1. model 2 of the a-SiO2/a-InGaZnO4 interface with a nearby O vacancy and added N, 6.6 Å into the amorphous InGaZnO4 from interface 1: TASK (remark: one site in one model; a metastable level in HSE06; the glass itself may hold the carrier; includes a wider rearrangement of the stack; an unsure charge correction; the same calculation in HSE06 missed its lab check) trap energy ET − EV for the +3/+2 transition, with respect to the a-InGaZnO4 valence band 0.96 eV
2. V_O with 2 added H near the a-Al2O3/a-InGaZnO4 interface, 1.5 Å into the amorphous InGaZnO4 from interface 1: TASK (remark: one site in one model; a metastable level in HSE06; the glass itself may hold the carrier; the passivant doesn't stay bonded at the defect; the same calculation in HSE06 missed its lab check) trap energy ET − EV for the +3/+2 transition, with respect to the a-InGaZnO4 valence band 0.01 eV